Ca2Au4Al3 (Cmce) was studied in r²SCAN, where its energy width ΔE of the hyperbolic window equals 0.00 eV and its mean ε2 over 800–2500 nm (interband only, no Drude term) equals 56.